Simulation summary

Calculations on Br3 H1 Si1 (P63) with PET-OMAD-S+D3(BJ) (machine-learned potential) (remark: doubtful: it relaxed to a cell whose proportions differ from the given one's by over 8%) yield a lowest zone-center optical phonon frequency (negative if imaginary) of 35.71 cm⁻¹.